Calculations on PbZnSe₂ (I4̄2d) with MS2 yield a hole effective mass mh* harmonically averaged over directions of 1.248 m₀. Calculations on InGaSSe (R3m) (-2% biaxial strain in the (0001) plane) with r2SCAN+D4 yield a volume of 25 Å³/atom. Calculations on AgI (P-3m1) with PBEsol+D3(BJ) yield a wavenumber of the lowest-lying optical phonon at the Brillouin zone centre (negative if imaginary) of 51.30 cm⁻¹. Calculations on CuTi₂As₃ (P4̄m2) (on the lattice of CuHf2As3) with GGA-PBEsol (remark: without LO-TO splitting) yield an ω_max(Γ) of 242 cm⁻¹. With r²SCAN, we obtain for CdTl₄Sb₄S (R3m) a density ρ of 6.841 g cm⁻³, a ⟨dNN⟩ of 2.802 Å, a length of lattice vector a of 4.655 Å, a lattice constant c of 56.23 Å and a mean distance between the sulfur site and the 4 closest atoms of 2.733 Å. Calculations on Ga₄BP₅ (R3m) with HSE06 yield a calculated electronic band gap of 1.4 eV. Calculations on Mg2ZnSSe2 (P3m1) (on the lattice of Cd2ZnSSe2) with HSE06 yield a calculated minimum direct band gap of 2.732 eV. With HSE06, we obtain for Na2TaBiO6 (Fm-3m) a calculated electronic band gap of 2.6 eV.